## W0.744Te0.256S2 (R3m), random solid solution
r²SCAN+rVV10 results
atomic volume: 20 A^3/atom

## ClInS (P21/c)
r²SCAN+rVV10 results
atomic volume: 24 A^3/atom